Crystal & Functional & Remark & Φ$_{Bn}$ [eV] & Φ$_{Bp}$ [eV] \\
\hline
α-Ta(100) on top of monoclinic HfO$_{2}$(11-1) & r2SCAN+rVV10 with HSE06 band edges & this method failed a lab check: a barrier's change between two metals on one substrate & 1.35 & 4.32 \\